[SevenNet-0 (machine-learned potential)] W [Fm-3m, cubic] (remark: doubtful: the cell is unstable against strain in DFT): second-order elastic constant C11 = 148.4 GPa, second-order elastic constant C12 = 213.6 GPa, second-order elastic constant C44 = -59.47 GPa
[MACE-MPA-0 (machine-learned potential)] Nb1 O4 Zr1 [P-4m2, tetragonal]: second-order elastic constant C11 = 314.8 GPa, second-order elastic constant C12 = 225.0 GPa, second-order elastic constant C13 = 83.54 GPa, second-order elastic constant C33 = 280.6 GPa, second-order elastic constant C44 = -36.00 GPa
[DFT-LDA] Ge2 Pt1 Rb2 [P-3m1, trigonal] (remark: doubtful: the cell is unstable against strain in DFT): second-order elastic constant C11 = 16.96 GPa, second-order elastic constant C12 = 16.60 GPa, second-order elastic constant C13 = 3.56 GPa, second-order elastic constant C33 = 220.0 GPa, second-order elastic constant C44 = -2.53 GPa
[SevenNet-l3i5 (machine-learned potential)] Fe3 Ir1 Ni1 Pt1 [P4mm, tetragonal] (remark: not the ground state): second-order elastic constant C11 = 194.0 GPa, second-order elastic constant C12 = 283.6 GPa, second-order elastic constant C13 = 126.8 GPa, second-order elastic constant C33 = 262.5 GPa, second-order elastic constant C44 = 109.8 GPa
[PET-OMat-S (machine-learned potential)] fluorite HfH2 (remark: doubtful: the cell is unstable against strain in DFT): second-order elastic constant C11 = 77.65 GPa, second-order elastic constant C12 = 158.3 GPa, second-order elastic constant C44 = -18.10 GPa
[SevenNet-l3i5 (machine-learned potential)] Mn [Im-3m, cubic] (remark: not the ground state): second-order elastic constant C11 = 209.2 GPa, second-order elastic constant C12 = 231.4 GPa, second-order elastic constant C44 = 169.2 GPa
[PBE+D3(BJ)] O2 Sn1 Zn1 [P4mm, tetragonal] (remark: doubtful: the cell is unstable against strain in DFT): second-order elastic constant C11 = 90.44 GPa, second-order elastic constant C12 = 83.82 GPa, second-order elastic constant C13 = 9.58 GPa, second-order elastic constant C33 = 20.36 GPa, second-order elastic constant C44 = -5.14 GPa
[PET-OMAD-S (machine-learned potential)] Bi2 Sn1 Sr1 [I4/mmm, tetragonal]: second-order elastic constant C11 = 52.97 GPa, second-order elastic constant C12 = 44.59 GPa, second-order elastic constant C13 = 38.24 GPa, second-order elastic constant C33 = 57.05 GPa, second-order elastic constant C44 = -15.92 GPa
[PET-OMat-S (machine-learned potential)] GaAg [Pm-3m]: second-order elastic constant C11 = 37.70 GPa, second-order elastic constant C12 = 65.39 GPa, second-order elastic constant C44 = -1.04 GPa
[DFT (PBEsol)] Mn1 Ti3 [Pm-3m, cubic] (remark: doubtful: the cell is unstable against strain in DFT): second-order elastic constant C11 = 98.09 GPa, second-order elastic constant C12 = 118.0 GPa, second-order elastic constant C44 = 37.41 GPa
[SevenNet-0 (machine-learned potential)] Ba2 O1 Te1 [P3m1, trigonal] (remark: doubtful: the cell is unstable against strain in DFT): second-order elastic constant C11 = 17.65 GPa, second-order elastic constant C12 = 26.82 GPa, second-order elastic constant C13 = 11.48 GPa, second-order elastic constant C33 = 59.46 GPa, second-order elastic constant C44 = -4.14 GPa
[PET-OMat-S (machine-learned potential)] Hg2 Li1 Na1 Te2 [P-3m1, trigonal]: second-order elastic constant C11 = 24.75 GPa, second-order elastic constant C12 = 60.14 GPa, second-order elastic constant C13 = 11.16 GPa, second-order elastic constant C33 = 18.70 GPa, second-order elastic constant C44 = 3.97 GPa
[DFT (PBEsol)] IrNiSi2 [P4mm] (remark: doubtful: the cell is unstable against strain in DFT): second-order elastic constant C11 = 182.6 GPa, second-order elastic constant C12 = 264.5 GPa, second-order elastic constant C13 = 164.2 GPa, second-order elastic constant C33 = 416.4 GPa, second-order elastic constant C44 = 118.7 GPa
[PET-MAD-S 1.6 (machine-learned potential)] ZrSi4C5 [P3m1]: second-order elastic constant C11 = 394.3 GPa, second-order elastic constant C12 = 95.51 GPa, second-order elastic constant C13 = 66.04 GPa, second-order elastic constant C33 = 456.3 GPa, second-order elastic constant C44 = -60.89 GPa
[PET-OMat-S (machine-learned potential)] Pb3Zn3TeS2Se3 [P31m] (remark: doubtful: the cell is unstable against strain in DFT): second-order elastic constant C11 = 52.82 GPa, second-order elastic constant C12 = 22.81 GPa, second-order elastic constant C13 = 18.65 GPa, second-order elastic constant C33 = 46.50 GPa, second-order elastic constant C44 = -8.50 GPa
[PET-OMat-S (machine-learned potential)] Au1 Li1 Sn1 Zn1 [F-43m, cubic]: second-order elastic constant C11 = 48.39 GPa, second-order elastic constant C12 = 60.62 GPa, second-order elastic constant C44 = 6.48 GPa